Computed values

Formula, Symmetry, System, Theory, Remark, Néel temperature TN from a fit to HSE06 energies of magnetic orderings [K], measured
Cu2YO4, "C2/c, #15", transition: Néel, "HSE06 fit to orders, Monte Carlo", from a doubtful fit, 11, -
ilmenite-type manganese metagermanate, "R-3, #148", transition: Néel, "HSE06 fit to orders, Monte Carlo", -, 98, "Néel temperature = 94 K (ilmenite, Mössbauer)"
CoFe3V2O10, C2, transition: Néel, "HSE06 fit to orders, Monte Carlo", -, 238, -
Fe4SrO7, "P63/m, #176", "couplings: orders-hse06, transition: Néel, kelvin: 300", "HSE06 fit to orders, Monte Carlo", "classical, and 1020 K with the quantum factor", 730, -